{"compound": "Rh2Si(100) surface", "space_group": "Pnma, no. 62", "system": "10.7 Å slab", "method": "HSEsol", "density of states within about 0.2 eV of the Fermi level [states/eV per atom]": 0.510}
{"compound": "Cd2OS", "space_group": "P3m1, no. 156", "method": "HISS", "remark": "doubtful", "theoretical widest gap near the Fermi level [eV]": 1.047}
{"compound": "La4As2SbBi", "space_group": "P2/m", "system": "neutral H interstitial, 32-atom cell", "method": "MGGAC", "remark": "doubtful: the average over energy may be far from the value at the Fermi level itself, and can even change the other way", "density of states within about 0.4 eV of the Fermi level [states/eV per atom]": 0.321}
{"compound": "Ge4Sn5SiC6", "space_group": "Cm, no. 8", "method": "PET-MAD-S 1.6 (machine-learned potential)", "shear modulus (Hill average) [GPa]": 67.34, "Young's modulus (Hill average) [GPa]": 168.1, "highest zone-centre vibration of the computed cell [cm⁻¹]": 845.0, "energy of mixing from Ge2Si3C3 and Ge2Sn3C3 in the Pm structure [meV/atom]": 15.57, "Poisson's ratio (Hill average)": 0.248, "longitudinal speed of sound in a polycrystal [km/s]": 5.737}
{"compound": "Sr4MgZnSbAs3", "space_group": "Cm, no. 8", "method": "DFT (PBEsol)", "electron effective mass [m_e]": 0.12}
{"compound": "Co5Ni", "space_group": "P-62m", "method": "DFT-LDA", "magnetic moment [μB/atom]": 1.39}
{"compound": "LaPd2GeSb", "space_group": "P4/nmm, no. 129", "method": "PET-OMat-S (machine-learned potential)", "elastic constant C44 [GPa]": 32.15, "Poisson's ratio (Hill average)": 0.360, "longitudinal speed of sound in a polycrystal [km/s]": 4.025, "transverse speed of sound in a polycrystal [km/s]": 1.880, "elastic Debye temperature [K]": 226.8}
{"compound": "Au5CuSn6", "space_group": "P-31m, no. 162", "method": "DFT (r2SCAN)", "formation energy [eV/atom]": -0.10}
{"compound": "MgCo6SbAs3", "space_group": "P-6m2", "system": "neutral Mg-on-Co antisite (4-fold site), 33-atom cell", "method": "r2SCAN+rVV10", "density of states within about 0.4 eV of the Fermi level [states/eV per atom]": 0.501, "spin polarisation near the Fermi level [%]": -4.15, "net spin moment of the cell [μB]": 13.72, "largest spin moment on one atom [μB]": 1.325}
{"compound": "Pt7Cu2", "space_group": "P-31m", "method": "DFT-LDA", "remark": "doubtful: it includes the strain energy of another functional's geometry", "formation energy [eV/atom]": -0.06}
{"compound": "IrAlF6(10-10) surface", "space_group": "R-3, no. 148", "system": "4.3 Å slab", "method": "DFT (r2SCAN)", "surface energy [J/m2]": 0.82}
{"compound": "Co2Ni7(11-20) surface", "space_group": "P-31m, no. 162", "system": "6.4 Å slab", "method": "HSE12", "remark": "doubtful: the run may have ended in a false, metastable or unconverged electronic or spin state", "density of states within about 0.2 eV of the Fermi level [states/eV per atom]": 0.210, "spin polarisation near the Fermi level [%]": 19.50, "largest spin moment on one atom [μB]": 2.202}
{"compound": "NiCuAl3(11-20) surface", "space_group": "R3m, no. 160", "system": "6.9 Å slab", "method": "HISS", "remark": "doubtful: it includes the strain energy of another functional's geometry", "surface energy [J/m2]": 1.46}
{"compound": "LaInO", "space_group": "P4/nmm", "method": "AM05", "density of states within about 0.4 eV of the Fermi level [states/eV per atom]": 0.449}
{"compound": "CsCuF3(100) surface", "space_group": "I4/mcm, no. 140", "system": "6.5 Å slab", "method": "DFT (r2SCAN)", "mean distance to the nearest neighbour [Å]": 2.063, "distance between the film's outermost nuclei [Å]": 5.407, "shortest distance between two atoms [Å]": 1.808}
{"compound": "Ir8Rh2Co", "space_group": "C2/m, no. 12", "method": "DFT (PBEsol)", "theoretical band gap [eV]": 0.00}
{"compound": "ordered Zr0.5Ti0.5As", "space_group": "R3m, no. 160", "method": "MS-B86bl", "remark": "doubtful: it includes the strain energy of another functional's geometry", "formation energy [eV/atom]": -1.02}
{"compound": "SrAl2Se4", "space_group": "Cccm, no. 66", "system": "Sn_Al defect, site fraction 1/16", "method": "PBEsol+D3", "net spin moment of the cell [μB]": 1, "largest spin moment on one atom [μB]": 0.147}
{"compound": "InGa3Al2N6", "space_group": "C222, no. 21", "method": "evGW@r2SCAN", "theoretical widest gap near the Fermi level [eV]": 3.439, "theoretical gap between filled and empty levels [eV]": 3.439}
{"compound": "Ca2Pd3Al4Ge", "space_group": "P-4m2, no. 115", "system": "Y_Ca defect, site fraction 1/8", "method": "DFT-LDA", "density of states within about 0.4 eV of the Fermi level [states/eV per atom]": 0.466}
{"compound": "LaYAu8Ag4", "space_group": "P4/mmm, no. 123", "method": "DFT (r2SCAN)", "formation energy [eV/atom]": -0.45}
{"compound": "Ti5Mo3N4", "space_group": "Pmm2, no. 25", "system": "V_Ti^{0} defect (site 2 of 5), 24-atom simulation cell, with respect to the elemental phases", "method": "DFT (PBEsol)", "formation energy [eV]": 3.55}
{"compound": "Nb3W2Mo2", "space_group": "Fmmm", "method": "PBEsol+DMFT", "largest lasting moment of a d shell in the paramagnet [μB]": 0.116, "largest instantaneous moment of a d shell [μB]": 1.744, "mass enhancement of the quasiparticles": 1.073}
{"compound": "stannous sulfide", "space_group": "Amm2, no. 38", "system": "Al_Sn defect (4-fold site), Al doping level: 16.7%", "method": "optB88-vdW", "remark": "doubtful: the cells may differ in a second way, such as a distortion that only some of them made, so their differences needn't come from the stated change", "density of states within about 0.4 eV of the Fermi level [states/eV per atom]": 0.212}